DFT results

Calculations on amorphous (Ta2O5)0.399(HfO2)0.503(SiO2)0.098 with r2SCAN with HSE06's shift (remark: a learned potential made the glass) yield a calculated Tauc gap of 4.93 eV and a refractive index at 633 nm of 2.033.
With r2SCAN with HSE06's shift, we obtain for amorphous Ge45Te13Se42 (at.%) (remark: a learned potential made the glass; this method failed a lab check: Tauc gap, between like materials) a calculated Tauc gap of 0.846 eV.
Calculations on amorphous (SiO2)0.814(B2O3)0.13(GeO2)0.056 with r2SCAN with HSE06's shift (remark: a learned potential made the glass) yield a calculated Tauc gap of 7.05 eV and a refractive index at 633 nm of 1.483.
With r2SCAN with HSE06's shift, we obtain for amorphous Ge45As17Se38 (at.%) (remark: a learned potential made the glass; this method failed a lab check: Tauc gap, between like materials) a calculated Tauc gap of 0.796 eV.
Calculations on amorphous SnO2–In2O3–ZnO (69.1 mol% SnO2, 21.2 mol% In2O3, 9.7 mol% ZnO) with r2SCAN with HSE06's shift (remark: a learned potential made the glass) yield a calculated Tauc gap of 2.11 eV and a refractive index at 633 nm of 2.099.
Calculations on amorphous In85W8Hf7 oxide with r2SCAN with HSE06's shift (remark: a learned potential made the glass) yield a calculated Tauc gap of 2.86 eV and a refractive index at 633 nm of 2.109.
With r2SCAN with HSE06's shift, we obtain for amorphous SiO1.455N0.364 (remark: a learned potential made the glass) a calculated Tauc gap of 5.81 eV and a refractive index at 633 nm of 1.591.
With r2SCAN with HSE06's shift, we obtain for amorphous (HfO2)0.832(Al2O3)0.081(ZrO2)0.086 (remark: a learned potential made the glass) a calculated Tauc gap of 5.46 eV and a refractive index at 633 nm of 2.062.
Calculations on amorphous Ge50In14Te36 with r2SCAN with HSE06's shift (remark: a learned potential made the glass; this method failed a lab check: Tauc gap, between like materials) yield a calculated Tauc gap of 0.284 eV.
Calculations on amorphous Zr73Hf19Si8 oxide with r2SCAN with HSE06's shift (remark: a learned potential made the glass) yield a calculated Tauc gap of 5.19 eV and a refractive index at 633 nm of 2.128.
With r2SCAN with HSE06's shift, we obtain for amorphous (La2O3)0.418(ZrO2)0.582 (remark: a learned potential made the glass) a calculated Tauc gap of 5.23 eV and a refractive index at 633 nm of 2.096.
Calculations on amorphous ZrO2–HfO2 (92 mol% ZrO2, 8 mol% HfO2) with r2SCAN with HSE06's shift (remark: a learned potential made the glass) yield a calculated Tauc gap of 5.05 eV and a refractive index at 633 nm of 2.210.
Calculations on amorphous Si38Al33Hf29 oxide with r2SCAN with HSE06's shift (remark: a learned potential made the glass) yield a calculated Tauc gap of 6.00 eV and a refractive index at 633 nm of 1.721.
Calculations on amorphous (SiO2)0.75(Li2O)0.125(P2O5)0.125 with r2SCAN with HSE06's shift (remark: a learned potential made the glass) yield a calculated Tauc gap of 7.49 eV and a refractive index at 633 nm of 1.498.
With r2SCAN with HSE06's shift, we obtain for amorphous Sn55Al36Ge9 oxide (remark: a learned potential made the glass) a calculated Tauc gap of 2.92 eV and a refractive index at 633 nm of 1.924.
Calculations on amorphous (SiO2)0.876(B2O3)0.09(Na2O)0.034 with r2SCAN with HSE06's shift (remark: a learned potential made the glass) yield a calculated Tauc gap of 7.91 eV and a refractive index at 633 nm of 1.469.
With r2SCAN with HSE06's shift, we obtain for amorphous Si19As15Sb12S54 (at.%) (remark: a learned potential made the glass; this method failed a lab check: Tauc gap, between like materials) a calculated Tauc gap of 1.93 eV.
Calculations on amorphous (SiO2)0.734(Al2O3)0.266 with r2SCAN with HSE06's shift (remark: a learned potential made the glass) yield a calculated Tauc gap of 6.48 eV and a refractive index at 633 nm of 1.508.
With r2SCAN with HSE06's shift, we obtain for amorphous (Nb2O5)0.399(TiO2)0.601 (remark: a learned potential made the glass) a calculated Tauc gap of 4.06 eV and a refractive index at 633 nm of 2.287.
Calculations on amorphous Al0.59Zr0.26Y0.1La0.05O0.716N0.61 with r2SCAN with HSE06's shift (remark: a learned potential made the glass) yield a calculated Tauc gap of 3.77 eV and a refractive index at 633 nm of 2.147.
With r2SCAN with HSE06's shift, we obtain for amorphous In52Zn25Zr13W10 oxide (remark: a learned potential made the glass) a calculated Tauc gap of 3.31 eV and a refractive index at 633 nm of 2.098.
With r2SCAN with HSE06's shift, we obtain for amorphous (B2O3)0.59(Al2O3)0.314(ZrO2)0.095 (remark: a learned potential made the glass) a calculated Tauc gap of 5.49 eV and a refractive index at 633 nm of 1.574.
Calculations on amorphous Al60Si26B14 oxynitride with 5% N with r2SCAN with HSE06's shift (remark: a learned potential made the glass) yield a calculated Tauc gap of 5.79 eV and a refractive index at 633 nm of 1.602.
Calculations on amorphous Si93Ca7 oxide with r2SCAN with HSE06's shift (remark: a learned potential made the glass) yield a calculated Tauc gap of 7.23 eV and a refractive index at 633 nm of 1.492.